Calculated properties

According to r2SCAN+rVV10//rev-vdW-DF2, OH adsorbed on the Mo/N-terminated (001) surface of β-Mo2N (remark: the same calculation in rev-vdW-DF2 missed its lab check) has a reaction energy of formation from gaseous H2O and gaseous H2 of -1.10 eV.

At the optB88-vdW//rev-vdW-DF2 level, CH adsorbed on Si-terminated ZrSi2(021) (axes c < a < b) (remark: the same calculation in rev-vdW-DF2 missed its lab check) shows a reaction energy of formation from gaseous CH4 and gaseous H2 of 0.70 eV.

At the RPBE//rev-vdW-DF2 level, CH3CCHCCH adsorbed on Al/Co-terminated CoAl(110) (remark: the same calculation in rev-vdW-DF2 missed its lab check) shows a reaction energy of formation from gaseous CH4 and gaseous H2 of 6.19 eV.

According to DD-PBE0, N on O's site in amorphous In-Ga oxide (In:Ga = 1:1) (mean over sites, Fermi level at the conduction band minimum, against ½N2 and ½O2) (remark: a learned potential made the glass; not checked against measurements, and a related check on crystals missed) has an E^f (q = +1) of 5.73 eV and an E^f (q = -1) of 3.47 eV.

At the DFT (r2SCAN) level, interstitial O in amorphous In-Ga oxide (In:Ga = 1:5) (at a site where it rests at charge 0 as a peroxide ion, with O bonded to Ga at 1.91 Å, Ga at 2.04 Å, and O bonded to Ga at 2.08 Å, Ga at 2.21 Å, Fermi level at the conduction band minimum, against ½O2) (remark: a learned potential made the glass; not checked against measurements, and a related check on crystals missed; a single hole may be bound too weakly; one site in one model; includes a lasting rearrangement of the glass) shows an E^f (q = -1) of -0.31 eV.

According to hybrid DFT (HSE06), a substitutional fluorine impurity (F_O) in amorphous In-Ga-Zn-O of composition In:Ga:Zn = 1:2:1 (at an O site originally bonded to Ga at 1.84 Å, Ga at 1.87 Å, Zn at 2.33 Å, Fermi level at the conduction band minimum, against ½F2 and ½O2) (remark: a learned potential made the glass; not checked against measurements; one site in one model) has an E^f (q = +1) of -1.14 eV.

According to optB88-vdW//rev-vdW-DF2, CCH2CH2CHCCH2CHC adsorbed on Ir(211) (remark: the same calculation in rev-vdW-DF2 missed its lab check) has a reaction energy of formation from gaseous CH4 and gaseous H2 of 6.13 eV.

According to optB88-vdW//rev-vdW-DF2, atomic H adsorbed on Al-terminated θ-CuAl2(001) precovered with 5.5 Cl per nm² (1.46 nm² cell) (remark: the same calculation in rev-vdW-DF2 missed its lab check on clean surfaces) has a formation energy relative to H2(g) of -0.04 eV and a change in adsorption energy relative to the clean surface (positive = weaker binding) of 0.10 eV.